{"compound": "hexagonal BN with the boron atoms at (0,-1), (1,-1) and (1,1) and the nitrogen atoms at (0,-2), (0,0) and (1,0) replaced by carbon", "method": "r2SCAN Berry phase and orbital centroids", "Stark dipole Δμ [D]": 13.7}